First-principles data

Crystal & Space group & System & Functional & Remark & Result & measured \\
\hline
cubic IrAg$_{7}$ intermetallic & #225 & - & SevenNet-l3i5 (machine-learned potential) & without LO-TO splitting & ω$_{max}$(Γ) 157 cm^-1 & - \\
skippenite (Bi2Se2Te) & R-3m & - & rev-vdW-DF2 & - & electron effective mass 0.12 m0 & - \\
trigonal Fe$_{2}$Ni$_{7}$ intermetallic & #162 & - & PBEsol+SOC & - & magnetic moment 1.1 Bohr magnetons per atom & - \\
Nb2SSeTe2 & P3m1 & P3m1 order with 31% unlike pairs & HSE06+D3(BJ) & doubtful: it includes the strain energy of another functional's geometry & total energy with respect to the P3m1 configuration with 8% unlike-atom pairs -0.434 meV atom⁻¹ & - \\
trigonal RuAl$_{5}$ intermetallic & #164 & - & rev-vdW-DF2 & - & mean density of states in a window of roughly ±0.2 eV centred on E$_{F}$ 0.452 states/eV per atom & - \\
orthorhombic CaZrO3 & Pnma & - & HSE06 & - & photon energy at which the absorption coefficient reaches 10 μm⁻¹ 5.923 eV; reflectivity R(λ = 589 nm) 11.28 %; real refractive index (589 nm) 2.012; k (589 nm) 0.000; real refractive index (193 nm) 2.800; k (193 nm) 0.456 & refractive index = 2.05 (orthorhombic perovskite, at 589 nm, least principal value) \\
trigonal V$_{5}$Mo$_{4}$ intermetallic & #164 & lattice fixed to that of Nb$_{5}$Mo$_{4}$ & r2SCAN & - & calculated E$_{g}$ 0.0 eV & - \\
Cd$_{4}$Se$_{3}$Te & - & freestanding sheet & PBEsol & - & average nearest-neighbor distance 2.759 Å; distance between the outermost atomic planes 3.513 Å; unit-cell edge length a 3.906 Å; b lattice parameter 7.827 Å; mean distance between the Cd site and its first-shell neighbors 2.794 Å & - \\
rhombohedral titanium vanadium tungsten nitride (Ti$_{3}$VWN$_{5}$) & #160 & - & MACE-MPA-0 (machine-learned potential) & without LO-TO splitting & ω$_{max}$(Γ) 545 cm^-1 & - \\
monoclinic W$_{5}$Mo$_{7}$ intermetallic & #10 & under biaxial strain of +2% in the (001) plane, other dimensions fixed & r2SCAN & doubtful & real refractive index (589 nm) 3.888 & - \\
orthorhombic aluminum niobium oxide (AlNbO$_{4}$) & #63 & - & PBEsol & - & cell volume per atom 12 A^3/atom & - \\
Hg3Cd2S5 & R-3m & - & r2SCAN & doubtful & mean density of states in a window of roughly ±0.2 eV centred on E$_{F}$ 0.311 states/eV per atom & - \\
rhombohedral In$_{4}$Al$_{3}$Sb$_{2}$As$_{5}$ & #160 & -0.8% equibiaxial strain in (10-10) & PBEsol & - & total energy per atom referenced to zero strain 0.972 meV atom⁻¹; average in-plane stress (tensile positive) -0.780 GPa & - \\
tetragonal Ca$_{5}$PdCu$_{4}$ intermetallic & #123 & - & LDA & - & E$_{form}$ -0.2 eV/atom & - \\
B2 SrO & - & pressurized to 10 GPa & HSE06 & - & unit-cell edge length a 3.023 Å; calculated density 6.227 g cm⁻³; average nearest-neighbor distance 2.618 Å; minimum first-shell distance around Sr 2.618 Å; maximum first-shell Sr–neighbour separation r$_{max}$ 2.618 Å; volume change -7.947 % & SrO (rock salt, Fm-3m) at ambient pressure: density = 4.99 g/cm³ (300 K, X-ray density) \\
CeZnPb & P63/mmc & - & SevenNet-l3i5 (machine-learned potential) & - & lowest optical-branch frequency at the BZ center (negative for an imaginary mode) -77.39 cm^-1 & - \\
HfTi4C5 & R-3m & +1.5% uniaxial strain along [11-20] & PBEsol & - & mean density of states in a window of roughly ±0.2 eV centred on E$_{F}$ 0.153 states/eV per atom; total energy per atom referenced to zero strain 3.207 meV atom⁻¹; stress along the uniaxial loading direction (positive for tension) 6.504 GPa & - \\
HgGe2SnS4 & Cmmm & - & LDA & doubtful: it includes the strain energy of another functional's geometry & E$_{form}$ -0.3 eV/atom & - \\
triclinic Si$_{4}$CSn$_{2}$Ge & #1 & - & HISS & - & calculated E$_{g}$ 0.0 eV & - \\
monoclinic C$_{8}$H$_{7}$PO$_{2}$ & #4 & - & rVV10 & doubtful & harmonic mean of the directional hole effective masses 8.969 m0 & - \\
anatase-type ZrO$_{2}$ & - & - & optB88-vdW & doubtful & harmonic mean of the directional hole effective masses 1.869 m0 & - \\
tetragonal hafnium iron silicide (HfFeSi) & #129 & - & MACE-MPA-0 (machine-learned potential) & - & C$_{44}$ 61.95 GPa; Hill-averaged Poisson ratio 0.315; polycrystalline longitudinal sound velocity 4.938 km s⁻¹; polycrystalline shear wave velocity 2.566 km s⁻¹; Debye temperature (elastic) 346.9 K & - \\
Ti3Sn & Pm-3m & +1.12% shear strain between [110] and [001] & LDA & - & mean density of states in a window of roughly ±0.2 eV centred on E$_{F}$ 1.470 states/eV per atom; total energy per atom referenced to zero strain 0.613 meV atom⁻¹; tangential stress 1.035 GPa & - \\
triclinic C$_{16}$H$_{24}$B$_{2}$P$_{2}$ & #2 & pressurized to 0.5 GPa & mBEEF & doubtful & harmonic mean of the directional hole effective masses 2.165 m0 & - \\